{"compound": "SrCoNpO₅", "space_group": "#15", "method": "r2SCAN+U", "electron DOS effective mass [mₑ]": 2.0, "effective DOS Nc (T = 300 K) [cm^-3]": 7.3e+19, "CB1–CB2 separation within the CBM spin channel [eV]": 0.07, "energy offset to the CBM of the other spin channel [eV]": 0.28, "effective mass of a hole (m*h) [mₑ]": 3.1, "hole DOS effective mass [mₑ]": 1.8}
{"compound": "La2YHfP4", "space_group": "P2/m", "method": "r²SCAN", "mean net atomic charge of La from Bader analysis [e]": 1.62, "mean net atomic charge of Y from Bader analysis [e]": 1.82, "mean net atomic charge of Hf from Bader analysis [e]": 1.93, "mean net atomic charge of P from Bader analysis [e]": -1.75}
{"compound": "SrLaCuTe3", "space_group": "P21/m", "method": "r2SCAN+rVV10", "size of the La NMR quadrupolar coupling CQ [MHz]": 9.78, "highest-frequency La NQR line [MHz]": 2.08, "principal component of the electric field gradient at the copper site [×10²¹ V/m²]": 1.40, "copper electric field gradient (EFG) asymmetry parameter": 0.09, "size of the Cu NMR quadrupolar coupling CQ [MHz]": 7.45, "highest-frequency Cu NQR line [MHz]": 3.73}
{"compound": "Fr₅IrO₆", "space_group": "#12", "method": "r²SCAN", "intraband plasma frequency [eV]": 0.87, "RMS Fermi velocity [×10⁵ m/s]": 1.21, "electrical resistivity times electron MFP [×10⁻¹⁶ Ω m²]": 88.4, "plasma frequency along the direction where it is lowest [eV]": 0.39, "highest plasma frequency ωp in any direction [eV]": 1.28, "resistivity–mean free path product along the best axis [×10⁻¹⁶ Ω m²]": 46.0}
{"compound": "Sr₁₁In₃Al₄", "space_group": "#225", "method": "r²SCAN", "remark": "metallic, and in good metals electrons carry most of the heat", "Pugh ratio (K/G)": 1.62, "longitudinal elastic wave velocity (vl) [km/s]": 3.69, "transverse elastic wave velocity vt [km/s]": 2.15, "average speed of sound [km/s]": 2.38, "θ_Debye [K]": 212, "minimum lattice thermal conductivity κ_min [W/m·K]": 0.40}
{"compound": "MgAg₂Ga", "space_group": "#225", "method": "r²SCAN", "450 nm reflectance [%]": 66, "550 nm reflectance [%]": 61, "633 nm reflectance [%]": 55, "650 nm reflectance [%]": 53}
{"compound": "NiPtCl6", "space_group": "P-31c", "method": "r2SCAN+U+rVV10", "net magnetic moment μ [μB/atom]": 0.00}
{"compound": "Mn6Si2B", "space_group": "P-62m", "method": "r²SCAN", "⟨V_Bader⟩(Mn) [Å^3]": 11.1, "⟨V_Bader⟩(Si) [Å^3]": 15.2, "⟨V_Bader⟩(B) [Å^3]": 10.4}
{"compound": "CsMnBi", "space_group": "#129", "method": "r2SCAN+rVV10", "bulk elastic modulus [GPa]": 20}
{"compound": "FePd₈Ga₂", "space_group": "#12", "method": "r²SCAN", "mean net atomic charge of Fe from Bader analysis [e]": 0.82, "mean net atomic charge of Pd from Bader analysis [e]": -0.28, "mean net atomic charge of Ga from Bader analysis [e]": 0.71}
{"compound": "Rb₂NbI₄Cl₂", "space_group": "#12", "method": "r2SCAN+rVV10", "principal component of the electric field gradient at the chlorine site [×10²¹ V/m²]": 5.80, "chlorine electric field gradient (EFG) asymmetry parameter": 0.24, "size of the Cl NMR quadrupolar coupling CQ [MHz]": 11.5, "highest-frequency Cl NQR line [MHz]": 5.78}
{"compound": "BaPd₈P₂", "space_group": "#12", "method": "r²SCAN", "ħω_p (intraband, unscreened) [eV]": 3.61, "smallest principal value of unscreened ħω_p [eV]": 2.58, "negative of the ratio of the real to the imaginary part of the permittivity at 633 nm": 0.06, "solar absorptance at zero transmittance [%]": 42, "VLT (10 nm film) [%]": 25, "spectral extent of optical hyperbolicity [eV]": 0.00}